Relaxed structures from a DFT study of a single Al adatom at a B step (with a triangular microfacet), with Ta in every second site of its edge, of Al(111)

They can include metastable forms and reference structures, such as a clean host or a free molecule. Learned potentials proposed many of the starting structures, and made any amorphous part.

A clean slab (Al94Ta2), relaxed in r2SCAN+rVV10 with the first 48 atoms held:
96
Lattice="11.284 0 0 0 13.2317 0 0 0 25.3" pbc="T T F"
Al 0 4.811 2
Al 2.821 4.811 2
Al 5.642 4.811 2
Al 8.463 4.811 2
Al 1.411 7.217 2.425
Al 4.231 7.217 2.425
Al 7.053 7.217 2.425
Al 9.874 7.217 2.425
Al 0 9.623 2.851
Al 2.821 9.623 2.851
Al 5.642 9.623 2.851
Al 8.463 9.623 2.851
Al 1.411 12.029 3.276
Al 4.231 12.029 3.276
Al 7.053 12.029 3.276
Al 9.874 12.029 3.276
Al 0 1.203 3.701
Al 2.821 1.203 3.701
Al 5.642 1.203 3.701
Al 8.463 1.203 3.701
Al 1.411 3.609 4.126
Al 4.231 3.609 4.126
Al 7.053 3.609 4.126
Al 9.874 3.609 4.126
Al 0 6.014 4.552
Al 2.821 6.014 4.552
Al 5.642 6.014 4.552
Al 8.463 6.014 4.552
Al 1.411 8.42 4.977
Al 4.231 8.42 4.977
Al 7.053 8.42 4.977
Al 9.874 8.42 4.977
Al 0 10.826 5.402
Al 2.821 10.826 5.402
Al 5.642 10.826 5.402
Al 8.463 10.826 5.402
Al 1.411 0 5.828
Al 4.231 0 5.828
Al 7.053 0 5.828
Al 9.874 0 5.828
Al 0 2.406 6.253
Al 2.821 2.406 6.253
Al 5.642 2.406 6.253
Al 8.463 2.406 6.253
Al 1.411 4.811 6.678
Al 4.231 4.811 6.678
Al 7.053 4.811 6.678
Al 9.874 4.811 6.678
Al 0.012 7.218 7.128
Al 2.809 7.218 7.128
Al 5.654 7.218 7.128
Al 8.451 7.218 7.128
Al 1.411 9.616 7.568
Al 4.231 9.636 7.575
Al 7.053 9.616 7.568
Al 9.874 9.636 7.575
Al 2.824 12.053 7.941
Al 5.639 12.053 7.941
Al 8.466 12.053 7.941
Al 11.281 12.053 7.941
Al 1.411 1.246 8.396
Al 4.231 1.234 8.366
Al 7.053 1.246 8.396
Al 9.874 1.234 8.366
Al 0.011 3.634 8.791
Al 2.81 3.634 8.791
Al 5.653 3.634 8.791
Al 8.452 3.634 8.791
Al 4.231 5.999 9.201
Al 9.874 5.999 9.201
Al 1.411 6.051 9.286
Al 7.053 6.051 9.286
Al 0.005 8.484 9.798
Al 2.816 8.484 9.798
Al 5.647 8.484 9.798
Al 8.458 8.484 9.798
Al 1.411 10.88 10.089
Al 4.231 10.88 10.14
Al 7.053 10.88 10.089
Al 9.874 10.88 10.14
Al 0.015 0.028 10.519
Al 2.806 0.028 10.519
Al 5.657 0.028 10.519
Al 8.448 0.028 10.519
Al 4.231 2.372 10.918
Al 9.874 2.372 10.918
Al 1.411 2.435 10.985
Al 7.053 2.435 10.985
Al 2.827 4.769 11.384
Al 5.636 4.769 11.384
Al 8.469 4.769 11.384
Al 11.278 4.769 11.384
Ta 4.231 7.051 11.596
Ta 9.874 7.051 11.596
Al 1.411 7.176 11.913
Al 7.053 7.176 11.913

A clean slab (Al94Ta2), relaxed in PBEsol with the first 48 atoms held:
96
Lattice="11.3542 0 0 0 13.314 0 0 0 25.4574" pbc="T T F"
Al 0 4.841 2.012
Al 2.839 4.841 2.012
Al 5.677 4.841 2.012
Al 8.516 4.841 2.012
Al 1.419 7.262 2.44
Al 4.258 7.262 2.44
Al 7.096 7.262 2.44
Al 9.935 7.262 2.44
Al 0 9.683 2.868
Al 2.839 9.683 2.868
Al 5.677 9.683 2.868
Al 8.516 9.683 2.868
Al 1.419 12.104 3.296
Al 4.258 12.104 3.296
Al 7.096 12.104 3.296
Al 9.935 12.104 3.296
Al 0 1.21 3.724
Al 2.839 1.21 3.724
Al 5.677 1.21 3.724
Al 8.516 1.21 3.724
Al 1.419 3.631 4.152
Al 4.258 3.631 4.152
Al 7.096 3.631 4.152
Al 9.935 3.631 4.152
Al 0 6.052 4.58
Al 2.839 6.052 4.58
Al 5.677 6.052 4.58
Al 8.516 6.052 4.58
Al 1.419 8.473 5.008
Al 4.258 8.473 5.008
Al 7.096 8.473 5.008
Al 9.935 8.473 5.008
Al 0 10.893 5.436
Al 2.839 10.893 5.436
Al 5.677 10.893 5.436
Al 8.516 10.893 5.436
Al 1.419 0 5.864
Al 4.258 0 5.864
Al 7.096 0 5.864
Al 9.935 0 5.864
Al 0 2.421 6.292
Al 2.839 2.421 6.292
Al 5.677 2.421 6.292
Al 8.516 2.421 6.292
Al 1.419 4.841 6.72
Al 4.258 4.841 6.72
Al 7.096 4.841 6.72
Al 9.935 4.841 6.72
Al 0.011 7.273 7.162
Al 2.828 7.273 7.162
Al 5.688 7.273 7.162
Al 8.505 7.273 7.162
Al 1.419 9.678 7.618
Al 4.258 9.701 7.622
Al 7.096 9.678 7.618
Al 9.935 9.701 7.622
Al 2.842 12.133 7.986
Al 5.674 12.133 7.986
Al 8.519 12.133 7.986
Al 11.351 12.133 7.986
Al 1.419 1.265 8.446
Al 4.258 1.251 8.416
Al 7.096 1.265 8.446
Al 9.935 1.251 8.416
Al 0.011 3.666 8.839
Al 2.827 3.666 8.839
Al 5.688 3.666 8.839
Al 8.504 3.666 8.839
Al 4.258 6.051 9.237
Al 9.935 6.051 9.237
Al 1.419 6.103 9.318
Al 7.096 6.103 9.318
Al 0.006 8.558 9.866
Al 2.833 8.558 9.866
Al 5.683 8.558 9.866
Al 8.51 8.558 9.866
Al 1.419 10.965 10.152
Al 4.258 10.966 10.195
Al 7.096 10.965 10.152
Al 9.935 10.966 10.195
Al 0.017 0.052 10.579
Al 2.822 0.052 10.579
Al 5.694 0.052 10.579
Al 8.499 0.052 10.579
Al 4.258 2.41 10.982
Al 9.935 2.41 10.982
Al 1.419 2.476 11.048
Al 7.096 2.476 11.048
Al 2.847 4.821 11.437
Al 5.669 4.821 11.437
Al 8.524 4.821 11.437
Al 11.346 4.821 11.437
Ta 4.258 7.099 11.626
Ta 9.935 7.099 11.626
Al 1.419 7.229 11.956
Al 7.096 7.229 11.956

A clean slab (Al94Ta2), relaxed in RPBE with the first 48 atoms held:
96
Lattice="11.4993 0 0 0 13.4841 0 0 0 25.7827" pbc="T T F"
Al 0 4.903 2.038
Al 2.875 4.903 2.038
Al 5.75 4.903 2.038
Al 8.625 4.903 2.038
Al 1.437 7.355 2.472
Al 4.312 7.355 2.472
Al 7.187 7.355 2.472
Al 10.062 7.355 2.472
Al 0 9.807 2.905
Al 2.875 9.807 2.905
Al 5.75 9.807 2.905
Al 8.625 9.807 2.905
Al 1.437 12.258 3.338
Al 4.312 12.258 3.338
Al 7.187 12.258 3.338
Al 10.062 12.258 3.338
Al 0 1.226 3.772
Al 2.875 1.226 3.772
Al 5.75 1.226 3.772
Al 8.625 1.226 3.772
Al 1.437 3.677 4.205
Al 4.312 3.677 4.205
Al 7.187 3.677 4.205
Al 10.062 3.677 4.205
Al 0 6.129 4.638
Al 2.875 6.129 4.638
Al 5.75 6.129 4.638
Al 8.625 6.129 4.638
Al 1.437 8.581 5.072
Al 4.312 8.581 5.072
Al 7.187 8.581 5.072
Al 10.062 8.581 5.072
Al 0 11.033 5.505
Al 2.875 11.033 5.505
Al 5.75 11.033 5.505
Al 8.625 11.033 5.505
Al 1.437 0 5.939
Al 4.312 0 5.939
Al 7.187 0 5.939
Al 10.062 0 5.939
Al 0 2.452 6.372
Al 2.875 2.452 6.372
Al 5.75 2.452 6.372
Al 8.625 2.452 6.372
Al 1.437 4.903 6.806
Al 4.312 4.903 6.806
Al 7.187 4.903 6.806
Al 10.062 4.903 6.806
Al 0.01 7.366 7.259
Al 2.865 7.366 7.259
Al 5.76 7.366 7.259
Al 8.614 7.366 7.259
Al 1.437 9.795 7.714
Al 4.312 9.82 7.72
Al 7.187 9.795 7.714
Al 10.062 9.82 7.72
Al 2.878 12.293 8.074
Al 5.746 12.293 8.074
Al 8.628 12.293 8.074
Al 11.496 12.293 8.074
Al 4.312 1.275 8.519
Al 10.062 1.275 8.519
Al 1.437 1.289 8.551
Al 7.187 1.289 8.551
Al 0.012 3.719 8.948
Al 2.863 3.719 8.948
Al 5.761 3.719 8.948
Al 8.613 3.719 8.948
Al 4.312 6.133 9.36
Al 10.062 6.133 9.36
Al 1.437 6.188 9.437
Al 7.187 6.188 9.437
Al 0.005 8.678 10.02
Al 2.869 8.678 10.02
Al 5.755 8.678 10.02
Al 8.619 8.678 10.02
Al 1.437 11.115 10.264
Al 4.312 11.127 10.296
Al 7.187 11.115 10.264
Al 10.062 11.127 10.296
Al 0.019 0.059 10.705
Al 2.856 0.059 10.705
Al 5.768 0.059 10.705
Al 8.606 0.059 10.705
Al 4.312 2.437 11.118
Al 10.062 2.437 11.118
Al 1.437 2.504 11.189
Al 7.187 2.504 11.189
Al 2.881 4.869 11.577
Al 5.744 4.869 11.577
Al 8.63 4.869 11.577
Al 11.493 4.869 11.577
Ta 4.312 7.172 11.792
Ta 10.062 7.172 11.792
Al 1.437 7.304 12.13
Al 7.187 7.304 12.13
